PBEsol run on ordered MgSe0.5S0.5 (No. 186) finished: static dielectric constant ε0 = 7.1
r²SCAN run on rock-salt rubidium iodide (No. 225) finished: static dielectric constant ε0 = 4.8; vs measured: static permittivity = 4.81 (NaCl type)
PBEsol run on ordered Al0.75Ga0.25P (No. 8), ε_[010] = +3.6%, uniaxial finished: static dielectric constant ε0 = 11.4
PBEsol run on antifluorite Li2S (Fm-3m) finished: static dielectric constant ε0 = 7.5
PBE run on cubic HfO2 (Fm-3m) finished: static dielectric constant ε0 = 38.7; vs measured: static permittivity = 22 (single crystal, 298 K, stabilized with 15% yttria)
PBEsol run on aluminum monophosphide (No. 216), lattice fixed to that of AlAs finished: static dielectric constant ε0 = 11.4; vs measured: unstrained AlP (zincblende, F-43m): static permittivity = 9.8 (298 K)
PBE+D3(BJ) run on α-anhydrous magnesium chloride, at a pressure of 1 GPa finished: static dielectric constant ε0 = 5.4
PBEsol run on ordered AlAs0.5Sb0.5 (No. 31), ε_[010] = -4.5%, uniaxial (remark: doubtful) finished: static dielectric constant ε0 = 12.8
PBEsol run on Ba2O6TiZr (No. 225), -0.8% (110) biaxial strain (remark: doubtful) finished: static dielectric constant ε0 = 88.4
r2SCAN+D4 run on Al3As4B (No. 215) finished: static dielectric constant ε0 = 10.9
PBE run on zinc-blende BP (F-43m), +1.6% biaxial strain in the (001) plane finished: static dielectric constant ε0 = 9.3; vs measured: unstrained BP (cubic, F-43m): static permittivity = 11 (298 K)
PBE+D3(BJ) run on Mo2Se3Te (P3m1), -1.2% biaxial strain in the (0001) plane (remark: doubtful) finished: static dielectric constant ε0 = 16.5